Simulation summary

LiAg2Ge (Fm-3m) by PBE => magnetic moment 0.00 μB per atom
orthorhombic FeTlCl4 (Ama2) by PBE => magnetic moment 0.00 μB per atom
W2CoNiSi2 (Ama2) by r2SCAN => magnetic moment 0.00 μB per atom
tetragonal K2RbOI (P4/mmm) by r2SCAN => magnetic moment 0.00 μB per atom
MnMo2O7 (P42/m) by PBE => magnetic moment 0.00 μB per atom
D019 Al3Gd by r2SCAN => magnetic moment 0.00 μB per atom
orthorhombic Au3Rb2 (Immm) by r2SCAN => magnetic moment 0.00 μB per atom
cubic Co5O8 (F-43m) by r2SCAN+rVV10 => magnetic moment 0.38 μB per atom
monoclinic Mn2Ni3Ca2O12 (C2/m) by r2SCAN+U => magnetic moment 0.00 μB per atom
tetragonal Eu2Rb2OTe2 (I4/mmm) by HSE06 => magnetic moment 2.00 μB per atom
rhombohedral LaLuB2O6 (R-3) by r2SCAN => magnetic moment 0.00 μB per atom
MgCu2-type Fe2Zr by r2SCAN => magnetic moment 1.19 μB per atom; vs observed: saturation moment per atom 1.04 μB (cubic Laves, polycrystal, 4.2 K, saturation magnetization)
orthorhombic SBr2 (Fdd2) by r2SCAN+rVV10 => magnetic moment 0.00 μB per atom
orthorhombic TlAu5K3 (Imma) by r2SCAN => magnetic moment 0.00 μB per atom
tetragonal TaSrO2N (P4/mbm) by PBE => magnetic moment 0.00 μB per atom
orthorhombic GaLuGd2O6 (Cmc2_1) by r2SCAN => magnetic moment 0.00 μB per atom
Ba2AcNbO6 (Fm-3m) by r2SCAN => magnetic moment 0.00 μB per atom
Cs4RbGdSe4 (Pmmn) by PBE => magnetic moment 0.70 μB per atom
monoclinic YRbF4 (P2_1/c) by r2SCAN => magnetic moment 0.00 μB per atom
cubic Pt5Tm (F-43m) by r2SCAN (remark: 4f moments left out) => magnetic moment 0.00 μB per atom
triclinic CoSr2SbO6 (P-1) by PBE => magnetic moment 0.00 μB per atom
cubic PtMg2Li (Fm-3m) by r2SCAN => magnetic moment 0.00 μB per atom
cubic TaKF6 (Fm-3m) by HSE06 => magnetic moment 0.00 μB per atom
orthorhombic CrGaMgS4 (Imma) by r2SCAN => magnetic moment 0.00 μB per atom
BaB2O4 (Pbca) by r2SCAN => magnetic moment 0.00 μB per atom
Y5U2O12 (P1) by r2SCAN+U (remark: the magnetic order is undecided) => magnetic moment 0.16 μB per atom
hexagonal GaCo2 (P6_3/mmc) by PBE => magnetic moment 0.68 μB per atom
orthorhombic TiO2 (Imma) by HSE06 => magnetic moment 0.00 μB per atom
hexagonal Al6Hf4Mg3 (P6/mmm) by r2SCAN => magnetic moment 0.00 μB per atom
tetragonal CuAcOSe (P4/nmm) by r2SCANh => magnetic moment 0.00 μB per atom
tetragonal ordered Mg0.8Zn0.2Se (I-4) by r2SCANh => magnetic moment 0.00 μB per atom
RbSc2Cl2F5 (I4/mmm) by r2SCAN+rVV10 => magnetic moment 0.00 μB per atom